Computed values

PtPdGeSi (space group No. 26)
functional: DFT (r2SCAN)
average DOS within approximately ±0.2 eV of the Fermi level: 0.246 states/eV per atom